Simulation summary

Within PBE, monoclinic GaAl2B3As6 [Cm, monoclinic] is found to have a mean Al–neighbor distance (4 nearest neighbors) of 2.433 Å and a mean B–neighbor distance (4 nearest neighbors) of 2.160 Å.
Within PBEsol, triclinic InAl2Ga3N6 [P1, triclinic] is found to have a mean Al–neighbor distance (4 nearest neighbors) of 1.903 Å.
Within PBEsol, In3Al2GaP3As3 [Cm] is found to have a mean Al–neighbor distance (4 nearest neighbors) of 2.446 Å and a mean Ga–neighbor distance (4 nearest neighbors) of 2.446 Å.
orthorhombic InAlGaAs3 [C222_1, orthorhombic] was studied in PBEsol, where its mean Al–neighbor distance (4 nearest neighbors) equals 2.471 Å.
Within PBEsol, monoclinic Al4InGaN6 [Cm, monoclinic] is found to have a mean Al–neighbor distance (4 nearest neighbors) of 1.896 Å and a mean In–neighbor distance (4 nearest neighbors) of 2.142 Å.
Within PBEsol, monoclinic InGaSc2Al2N6 [Cm, monoclinic] is found to have a mean Al–neighbor distance (4 nearest neighbors) of 1.934 Å and a mean Sc–neighbor distance (4 nearest neighbors) of 2.082 Å.
monoclinic ScAl3O6 [Cm, monoclinic] was studied in r2SCAN, where its mean Al–neighbor distance (4 nearest neighbors) equals 1.876 Å.
Within PBEsol, monoclinic Sc2In2AlGaN6 [Cm, monoclinic] is found to have a mean Al–neighbor distance (4 nearest neighbors) of 1.923 Å and a mean Ga–neighbor distance (4 nearest neighbors) of 1.979 Å.